Computed values

HSE06 hybrid DFT gives Hf on W's site beside an adatom of H in free-standing monolayer 2H-WS2 (remark: the same atoms are lower as another defect; a lower bound, as the guest's own compounds aren't counted; not checked against measurements) an E_f(q = 0) (W-rich, Hf from hcp Hf, H from H2 gas) of -0.03 eV and an E_f(q = 0) (S-rich, Hf from hcp Hf, H from H2 gas) of -2.78 eV.
HSE06 hybrid DFT predicts that Bi_S in free-standing monolayer 2H-MoS2 (remark: not checked against measurements) has a formation enthalpy of the neutral defect relative to solid Bi and α-S of 2.59 eV.